AgCd2GaO4 (silver cadmium gallium oxide) in I-42m
functional: r2SCAN
elastic modulus c11: 139 GPa
elastic modulus c12: 117 GPa
elastic modulus c13: 100 GPa
elastic modulus c33: 96.3 GPa
elastic modulus c44: 25.0 GPa
elastic modulus c66: 30.6 GPa

ZrTa3N6 (zirconium tantalum nitride) in P2_1/m
functional: r2SCAN
elastic modulus c46: 2.1 GPa

Li6Y(BO3)3 in P21/c
functional: r2SCAN
elastic modulus c46: 8.3 GPa

O14P4SrV2 in P-1
functional: r2SCAN+U
elastic modulus c45: 10.4 GPa
elastic modulus c46: 9.6 GPa
elastic modulus c56: 12.3 GPa